Calculated properties

When HgCdSe2 (Pmn21) is calculated with r2SCAN+rVV10, the B/G ratio is 3.98, the longitudinal wave speed c_L is 3.24 km/s, the transverse sound velocity is 1.41 km/s, the average speed of sound is 1.59 km/s, the Debye temp. is 154 K and the minimum phonon thermal conductivity is 0.36 W/(m K).